{"compound": "bare monoclinic HfO2(001)", "system": "surface Hf atom (bonded to 6 O, and to F of the adsorbate; 1.1 Å below the adsorbate-free surface's top heavy atom; Hf-O 1.92 to 2.62 Å, Hf-adsorbate F 2.31 Å) beside reacted hexafluorobutadiene (split into C4F4 (on Hf and O) and 2 × F (on Hf)), coverage 0.95 per nm²", "method": "r2SCAN on r2SCAN+rVV10 geometries", "remark": "the surface is metastable, as it has a lower form; other products may be lower", "Hf Bader charge (ground state) [e]": 2.60, "atoms-in-molecules (AIM) charge on Hf with the core vacancy present and its charge counted [e]": 2.75}